Computed values

Compound & Method & Result \\
\hline
rhombohedral RbLaO$_{2}$(10$\bar{1}$4)/cubic BaF$_{2}$(111) interface, coincidence cell 2 & r2SCAN+rVV10 & separation work 0.525 J m⁻²; closest atomic contact across the interface 2.59 Å; interfacial dipole energy -0.637 eV \\
orthorhombic Sc$_{2}$S$_{3}$(001) grown on triclinic In$_{4}$Sn$_{3}$O$_{12}$(001) & r2SCAN+rVV10 with HSE06 band edges & valence band offset of Sc$_{2}$S$_{3}$ with respect to In$_{4}$Sn$_{3}$O$_{12}$ 2.82 eV; conduction band offset of Sc$_{2}$S$_{3}$ with respect to In$_{4}$Sn$_{3}$O$_{12}$ 1.97 eV \\
rock-salt NiO(100)/orthorhombic SrSnO$_{3}$(010) interface & r2SCAN+rVV10 & separation work 2.28 J m⁻²; closest atomic contact across the interface 2.08 Å; interfacial dipole energy -0.0470 eV \\
R-3 CaSnO3(01-12) on P-3m1 Hf2N2S(0001) & r2SCAN+rVV10 with HSE06 band edges & valence band offset of CaSnO$_{3}$ with respect to Hf$_{2}$N$_{2}$S -2.71 eV; conduction band offset of CaSnO$_{3}$ with respect to Hf$_{2}$N$_{2}$S 0.340 eV \\
Zn$_{0.625}$Mg$_{0.375}$S$_{0.9375}$Te$_{0.0625}$–Al$_{x}$Ga$_{1-x}$As (x = 0.875) heterointerface on a (110) Ge substrate & HSE06 + SOC & valence band offset of Zn$_{0.625}$Mg$_{0.375}$S$_{0.9375}$Te$_{0.0625}$ with respect to Al$_{0.875}$Ga$_{0.125}$As -1.09 eV; computed bandgap of Zn$_{0.625}$Mg$_{0.375}$S$_{0.9375}$Te$_{0.0625}$ 2.84 eV; computed bandgap of Al$_{0.875}$Ga$_{0.125}$As 1.96 eV \\
β-Mo$_{2}$N(001)/tetragonal ZnGa$_{2}$Te$_{4}$(100) interface & r2SCAN+rVV10 & closest atomic contact across the interface 2.71 Å; interfacial dipole energy -1.42 eV \\
tetragonal Ta$_{2}$Si(211)/cubic CoAl(110) interface & r2SCAN+rVV10 & separation work 4.28 J m⁻²; closest atomic contact across the interface 2.11 Å; ΔΦ (Ta$_{2}$Si relative to CoAl) -0.541 eV \\
Cr(110) on an Y$_{2}$SiO$_{5}$(001) substrate & r2SCAN+rVV10 with HSE06 band edges & electron barrier height 2.60 eV \\